DFT results

compound	space group	system	theory	remark	result
TiSi	Pnma	dissolved K, rich limits set by the pure elements or spontaneous vacancies, ignoring other compounds	PBEsol on r²SCAN geometries	the same calculation in r2SCAN missed its lab check; this route is in doubt	equilibrium activation energy Q for diffusion via Si vacancies in the Ti-rich limit, measured from its lowest-energy site 2.05 eV; equilibrium activation energy for diffusion by the Si vacancy mechanism, relative to its most stable site (Si-rich limit) 6.28 eV
ZrSi2	Cmcm	dissolved Be, rich limits set by the pure elements or spontaneous vacancies, ignoring other compounds	RPBE on r²SCAN geometries	the same calculation in r2SCAN missed its lab check	equilibrium activation energy Q for diffusion via Si vacancies in the Zr-rich limit, measured from its lowest-energy site 1.46 eV; equilibrium activation energy for diffusion by the Si vacancy mechanism, relative to its most stable site (Si-rich limit) 2.29 eV